Calculated properties

- Cr₇Fe [R3̄m], copper atom occupying an iron lattice site, 1 out of 4: r2SCAN mean density of states in a window of roughly ±0.4 eV centred on EF 0.784 states/eV per atom, spin polarisation of the electronic states near the Fermi level 14.82 %, total magnetic moment per cell 6.511 μ_B, largest local spin magnetic moment μ_spin 2.385 μ_B
- BaCaGa₆SiGe [Amm2]: r2SCAN cell volume per atom 21.3 Å³ per atom
- Ni₄Zn (110) [I4/m], film thickness 11.8 Å: optPBE-vdW total magnetic moment per atom 0.29 μ_B/atom
- beta-barium hexafluorozirconate (110), film thickness 12.6 Å: r2SCAN+D3(BJ)-ATM calculated minimum direct band gap 6.942 eV
- NiAu₂CuSn₂ (100) [Immm], film thickness 7.9 Å: r2SCAN mean nearest-neighbor separation 2.595 Å, geometric slab thickness excluding atomic radii 6.100 Å, shortest interatomic distance 2.527 Å
- Mn₂CoO₆, iron atom occupying a manganese lattice site in a sheet, 1 out of 8: r2SCAN total magnetic moment per cell 27 μ_B, largest local spin magnetic moment μ_spin 2.679 μ_B
- MgZr₃Pt₂PdAl₂ (010) [Amm2], film thickness 12.4 Å: r2SCAN+SOC work function Φ 3.89 eV
- high-pressure delta-vanadium pentoxide, cobalt atom occupying a vanadium lattice site, 1 out of 8: N12 total magnetic moment per cell 1.997 μ_B, largest local spin magnetic moment μ_spin 0.973 μ_B